* Ge dangling bond (backed by two Ge and one Si) with B in place of the Ge near the interface of SiO2 on relaxed Si0.25Ge0.75(001), 0.5 Å deep in Si₀.₂₅Ge₀.₇₅, measured from interface 2: TASK (remark: one site in one model; shallow levels aren't counted) thermodynamically stable charge state for EF at the Si₀.₂₅Ge₀.₇₅ valence band maximum 0.00 e, q (EF at Si₀.₂₅Ge₀.₇₅ CBM) -1 e
* Si (Fd-3m) with Mg on 1.56% of the Si sites (7.7×10²⁰ cm⁻³), periodic array of neutral dopants, at the undoped r2SCAN lattice, no spin-orbit coupling: HSE06 on r2SCAN geometries (remark: not checked against measurements; its carriers are neither clearly free nor bound) magnetic moment per dopant atom 2 μB, Mg local moment 0.06 μB, local magnetic moment on the neighbors of Mg 0.42 μB
* α-quartz GeO2 (P3121), Au on Ge's site, in the growth that favours it most, with chemical potentials relative to the elements of 0 eV for Au and -3.08 eV for Ge: r2SCAN with HSE06 band edges (remark: an unsure finite-size correction; not checked against measurements) formation energy (charge -3, Fermi level at VBM) 17.57 eV
* wurtzite AlN (P63mc), Sb on N's site, charge +2, spin 1, about Cs symmetry, nucleus: N with 4 Al at 1.87 to 1.90 Å, 3.04 Å from the atom with the most spin: DD-PBE0 on HSE06 geometries isotropic ¹⁴N hfcc 4.65 MHz, axial part b of the ¹⁴N hyperfine interaction (A∥ = a_iso + 2b) 1.77 MHz, ¹⁴N quadrupole coupling constant e²qQ/h 0.44 MHz, net spin within the atom's Voronoi cell 0.067 electrons
* luzonite AlAs₄Ga₃, interstitial N (Nᵢ), ordered compound, μi set to the pure elements: r2SCAN with HSE06 band edges (remark: a lower state may be missing; not checked against measurements) defect formation energy at mid-gap 2.25 eV, most stable charge state with the Fermi level at midgap -1 e
* ZrHF₃ + H₂ → ZrH₂F₂ + HF (gas-phase protonolysis): ωB97M-V//ωB97X-D3(BJ) (remark: this method missed its lab check on transition metals' reaction enthalpies) ΔH_rxn at 298 K 219.4 kJ/mol, reaction free energy ΔG at 100 °C and 1 bar 210.6 kJ/mol, reaction free energy ΔG at 200 °C and 1 bar 208.3 kJ/mol, reaction free energy ΔG at 300 °C and 1 bar 206.3 kJ/mol, reaction free energy ΔG at 400 °C and 1 bar 204.2 kJ/mol
* short-circuited CoSi₂(001)/Hf₀.₅Zr₀.₅O₂(001)/CoSi₂(001) capacitor with a ferroelectric Pca2_1 film and Si-terminated electrodes, 8 cation planes thick, ordered alloy, fluorite-type CoSi2 strained to fit the film, abrupt single-domain model, polarization counted from cubic fluorite, with 1/2 N added for each outermost cation at its top interface: r2SCAN+rVV10 (remark: not checked against measurements; the electrode is strained by up to 5.1%) ΦBn(P↑) − ΦBn(P↓), averaged over both interfaces -0.14 eV, energy asymmetry between the polar states, E(Pup) − E(P_down) 0.53 J m-2, V_top for equally stable P↑ and P↓ states (first order) -0.48 V
* H_1 on monolayer MoTe₂: HSE06//r2SCAN+rVV10 (remark: the same calculation in r2SCAN+rVV10 missed its lab check on barriers; the program warned about an electronic state) hopping diffusion barrier E_hop along the lowest-barrier direction 0.951 eV
* fluorinated (111)-oriented bixbyite In₂O₃ surface with 3.4 μ-F per nm², surface In atom (bonded to 5 O, and to Cl of the adsorbate; 1.3 Å below the adsorbate-free surface's top heavy atom) beside reacted SiMe3Cl (split into C3H9FSi (with F from the slab, with no bond to the surface) and Cl (on In)), surface coverage 0.56 nm⁻²: HSE06 ΔSCF on r2SCAN+rVV10 geometries (remark: its lab check passed, but had no case like this; other products may be lower) In 3d5/2 chemical shift referenced to the substrate's own In 3d5/2 line 0.26 eV
* α-cristobalite SiO2(101) with 4.9 single silanols per nm², band of the O-H stretch of weakly hydrogen-bonded OH bonded to Si (the 2nd highest in wavenumber of 3 such; one mode per cell) at the reacting site after the step Hf-O-H* + ZrCl4 → Hf-O-ZrCl3* + HCl (earlier: HfCl4 binds at O-H and loses Cl as HCl, then H2O replaces the grafted group's Cl with OH, releasing HCl (three times)), 1.6 nm² cell: r2SCAN+rVV10 (remark: such values missed their lab check in r2SCAN+rVV10; the product may have lower forms; rough for a hydrogen-bonded group) 0→1 transition wavenumber (Morse oscillator estimate) 3493 cm^-1
* reaction Ru(acac)2* → Ru(acac)* + acac* on Al-terminated RuAl(100) precovered with 7.4 Al per nm², 1.61 nm² cell, acac: acetylacetonate: harmonic transition-state theory on RPBE//rev-vdW-DF2 log10(kf/s⁻¹) at 200 °C 12.4, log10(kf/s⁻¹) at 300 °C 12.7, log10(kf/s⁻¹) at 400 °C 12.9
* NH₂ on CH₃-precovered Ru(0001) (5.9 CH₃/nm²), cell cross-section 1.02 nm^2: RPBE//rev-vdW-DF2 (remark: the same calculation in rev-vdW-DF2 missed its lab check on clean surfaces) E_f (vs. NH₃(g), H₂(g)) -0.01 eV, weakening of adsorption relative to the clean surface (positive if weaker) 0.17 eV
* hexagonal GaN (P63mc) with Zr substituting for 6.25% of the Ga atoms (2.7×10²¹ cm⁻³), periodically repeated neutral dopants, lattice constants fixed at the undoped r2SCAN values, no SOC: r2SCAN (remark: the same calculation in HSE06 missed its lab check; the band is ill-defined, so it's taken as rigid; dopant states pin the Fermi level, so the carrier count is an estimate) Fermi level position with respect to the valence band edge (EF − Ev) 3.978 eV, absorption-edge blueshift 1.889 eV
* a shorted capacitor of wurtzite AlN (0001) between Pt(111) electrodes, 8 cation planes thick, fcc Pt strained to fit the film, abrupt single-domain model, with 1 N removed and 1 O added for each outermost cation at its top interface, polarized toward the top interface: TASK on r2SCAN+rVV10 geometries (remark: the same calculation in HSE06 missed its lab check; an electrode reconstructed) electron Schottky barrier height with polarization pointing away from the interface 4.28 eV, electron injection barrier at the electrode to which the polarization points 1.20 eV, hole barrier height for polarization directed away from the interface 1.64 eV, p-type SBH (polarization into the interface) 4.72 eV
* short-circuited TiN(111)/Al₀.₆₇Sc₀.₃₃N(0001)/TiN(111) capacitor with a wurtzite film and Ti-terminated electrodes, 8 cation planes thick, ordered alloy with zigzag chains of the rarer cation, rock-salt TiN strained to fit the film, abrupt single-domain model, polarized from bottom to top, with one added N atom in the layer of cation plane 7 from the bottom, one per 55 Å², neutral cell: r2SCAN+rVV10 (remark: not checked against measurements; the electrode is strained by up to 5.6%; the defect may be spread over several sites) shortest relaxed distance from the inserted N to a Sc 1.96 Å, distance from the added N to the nearest N (after relaxation) 1.70 Å, shortest relaxed distance from the inserted N to a Al 1.93 Å
* non-crystalline Al₂O₃ layer over a non-crystalline InGaZn₄O₇ underlayer, O vacancy (charge 0; 0.1 Å into the amorphous Al2O3 from the interface; nearest its centre are Zn at 1.2 Å, Al at 1.9 Å and Al at 2.3 Å) in a stack: PBEsol on HSE06 geometries (remark: atoms' shifts narrowly missed their lab check; one small model of the interface; includes a wider rearrangement of the stack) defect-induced ΔEB(O 1s) (initial state, one atom 3.2 Å from the defect center, lower of 2 distinct values there) -0.13 eV, initial-state ΔBE(O 1s) due to the defect (single atom, higher ΔBE of 2 site types 3.2 Å from defect center) 0.31 eV, defect-induced initial-state Zn 2p CLS of a single atom at 3.3 Å from the centre of the defect 0.15 eV, defect-induced initial-state O 1s CLS of a single atom at 3.5 Å from the centre of the defect -0.83 eV, defect-induced initial-state O 1s CLS of a single atom at 3.6 Å from the centre of the defect 0.00 eV
* CoCl₂* dissociation to CoCl* and Cl* on the Co/Si-terminated CoSi(100) surface at a preadsorbed Co coverage of 20.5 nm⁻², cell cross-section 1.17 nm^2: harmonic transition-state theory on r2SCAN+rVV10//rev-vdW-DF2 (remark: the same calculation in rev-vdW-DF2 missed its lab check on clean surfaces' barriers; the energy of spin polarization is rev-vdW-DF2's; the slab's lower magnetic state isn't used; may be off by tenths of an eV, from the treatment of spin) log10 of the site-normalized backward rate constant in s⁻¹ at unit coverages, 300 °C 12.7
* interstitial B at the Σ5 (310)[001] symmetric tilt grain boundary in θ-CuAl2, 2.2 solute atoms/nm²: r2SCAN (remark: may include another fault beside the boundary) d_min(B-Al) 2.11 Å, d_min(B-Cu) 2.20 Å, QTAIM (Bader) atomic charge of the B solute -3.01 e, grain boundary expansion relative to the clean boundary, measured along the boundary normal 0.12 Å
* rhombohedral perovskite lanthanum aluminum oxide, interstitial Cu (Cuᵢ), μi = μi(pure element) for every species: HSE06 (remark: a lower state may be missing; not checked against measurements) defect formation energy at mid-gap 5.35 eV, most stable charge state with the Fermi level at midgap 1 e, formation energy (charge +3, Fermi level at VBM) -0.26 eV, formation energy (charge +2, Fermi level at VBM) 0.33 eV, formation energy (charge +1, Fermi level at VBM) 2.61 eV, formation energy (charge 0, Fermi level at VBM) 7.72 eV
* In-Ga-Zn oxide (amorphous, 1:4:1 metal atomic ratio), O atom (bonded to 1 In, 2 Ga and 1 Zn; 2.41 Å from the defect) at an O vacancy holding one H (charge +1; as H on metal; the missing O was bonded to 1 In, 1 Ga and 1 Zn; nearest metals Ga at 2.1 Å, Zn at 2.1 Å, In at 2.7 Å, Ga at 2.7 Å and Zn at 3.1 Å): r2SCAN (remark: such values missed their lab check; a learned potential made the glass) ¹⁷O quadrupolar coupling constant C_Q -1.49 MHz, ηQ 0.68
* clean TiN(111), Ti-terminated, etch step CHF3(g) → CHF2 (on 3 Ti) + F (on 3 Ti) (CHF3 breaking its C-F bond), 0.93 nm^2 surface supercell: r2SCAN+rVV10 (remark: not checked against measurements; r2SCAN+rVV10's magnetism here may be an artefact) E_ads before reaction (negative = bound) -0.26 eV
* In-Ga-Zn oxide (amorphous, 1:2:1 metal atomic ratio), Ga atom (bonded to 4 O; 3.66 Å from the defect) at an O vacancy (charge 0; the missing O was bonded to 2 Ga and 1 Zn; nearest metals Ga at 1.6 Å, Ga at 1.9 Å, Zn at 2.6 Å, Ga at 3.0 Å and Ga at 3.1 Å): r2SCAN (remark: such values missed their lab check; a learned potential made the glass) ⁷¹Ga NMR quadrupolar coupling parameter C_Q -19.2 MHz, ηQ 0.88
* amorphous Ga₂O₃, Ga atom (bonded to 4 O at 1.84 to 1.96 Å), non-defective cell, melt-quench realization 5: r2SCAN with semicore states (remark: such values missed their lab check; a learned potential made the glass) ⁷¹Ga NMR quadrupolar coupling parameter C_Q 18.2 MHz
* Al solute at the Σ5(210)[001] STGB in bcc W, area per solute atom of 0.90 nm²: RPBE (remark: the same calculation in r2SCAN missed its lab check) solute segregation energy to the lowest-energy site from a substitutional site in bulk W (negative if bound) -0.82 eV
* aminated monoclinic HfO₂(001) with 3.8 bridging NH₂ per 100 Å² and 3.8 bridging OH per 100 Å², recoil ejection of O from the surface, O knocked outward at 0° to the surface normal, starting 1.25 Å below the highest atom, 2 O-Hf bonds to the substrate, 1.06 nm² supercell at 0 K: PBEsol on r2SCAN geometries (remark: not checked against measurements) energy cost of removing a neutral oxygen atom with all atomic positions fixed 9.96 eV
* gaseous HfCl4(SMe2), name: tetrachloro(dimethyl sulfide)hafnium: G0W0@ωB97X-D3(BJ)//ωB97X-D3(BJ) (remark: not checked against measurements) IE of occupied level 1, numbered from the top with degenerate levels merged 10.4 eV, IE of occupied level 2, numbered from the top with degenerate levels merged 11.2 eV, IE of occupied level 3, numbered from the top with degenerate levels merged 11.6 eV, IE of occupied level 4, numbered from the top with degenerate levels merged 12.2 eV, IE of occupied level 5, numbered from the top with degenerate levels merged 12.5 eV, IE of occupied level 6, numbered from the top with degenerate levels merged 12.8 eV
* monoclinic ZrO2 (P21/c), As on O's site, on the O site with 4 Zr neighbours at a mean 2.21 Å, net spin 0 μB at charge +5 and 1 μB at charge +4, in a metastable form at charge +5: HISS (remark: it has rearranged away from the named sites; one charge is never the lowest (negative U); an unsure charge correction; such values missed their lab check) relaxation energy in charge state +5, from the equilibrium geometry of charge state +4 1.87 eV, relaxation energy in charge state +4, from the equilibrium geometry of charge state +5 2.98 eV
* vapor-phase oxidative addition of H₂S at the metal center of Ru(dmbd)(CO)₂ leading to RuH(dmbd)(SH)(CO)₂, dmbd: 2,3-dimethylbutadiene: PW6B95-D3(BJ)//ωB97X-D3(BJ) (remark: the same calculation in ωB97M-V missed its lab check on activation energies) Δ‡H at 298 K (singlet PES, referenced to separated reactants) -29.3 kJ/mol
* GaN(0001), with NH2 on three in four of the top Ga atoms and NH3 on the rest, after replacing 8.6 NH2 per nm² by Br, reaction NH2(surface) + 1/2 Br2(g) → Br(surface) + 1/2 N2(g) + H2(g), 1.05 nm² cell: HSE06//r2SCAN+rVV10 (remark: not checked against measurements; a rebuilt layer, which a real surface needn't reach; the polar slab has an unscreened field) average ΔE of reaction over the coverage range from zero to the present coverage -0.07 eV
* a-GeS₂, reaction S-S + NH3 → S-NH2 + H-S of one molecule with one S-S bond, typical homopolar bond of 2.06 Å, target S with 1 S and 1 Ge neighbours, departing S with 1 S and 1 Ge neighbours, making 94° with the bond: PBE0-D3(BJ) on r2SCAN+rVV10 geometries (remark: barely checked against measurements; a learned potential made the glass; other bonds change too; probably about 0.2 eV too low, to judge by coupled cluster on molecules; the highest of 2 saddles; includes the molecule's move from another atom, where it may react more easily) E_act with respect to the molecule's most favorable state next to the bond 2.06 eV
* C-type yttrium(III) oxide, Al-vacancy pair (Al_{Y}–V_{O}), most favourable atomic arrangement for each defect charge: HSE06 (remark: not checked against measurements) relaxation volume ΔV_rel of the 0 charge state -8.2 Å3, min. slope of formation energy vs. (001) biaxial tensile strain across orientational variants of the defect, charge 0 40 meV/%, maximum dE_f/dε over defect orientations for biaxial tensile strain in the (001) plane, charge state 0 98 meV/%, minimum ∂E_form/∂ε over orientations, uniaxial tension along [110] with lateral relaxation, charge state 0 9 meV/%, dE_f/dε for uniaxial stress ∥ [110] (ε > 0 in tension, q = 0, max. over orientations) 57 meV/%
* orthorhombic iridium monosilicide (IrSi) (Pnma), Mn replacing Si (Mn_{Si}): optB86b-vdW on r2SCAN geometries (remark: not checked against measurements) heat of solution of manganese (references: bulk Mn and bulk Si) 2.24 eV